First-principles data

r2SCAN predicts that ordered Cs0.5Rb0.5Au [Amm2, #38] has a hole eff. mass (directional harmonic avg.) of 0.293 m_0.
BLYP predicts that the Al4NiIr2Ru(110) surface [P4mm, #99] (film thickness 6.3 Å) has a N(E) within ~0.2 eV of EF of 0.517 states/eV per atom.
PBEsol gives the Ga5Co2Hf(100) surface [I4/mmm, #139] (film thickness 7.8 Å) a surface energy per unit area of 1.75 J m-2.
HSE06 gives MgRuNiAl [F-43m] a N(E) within ~0.2 eV of EF of 0.288 states/eV per atom and a mean magnitude of the group velocity on the Fermi surface of 7.992 10⁵ m/s.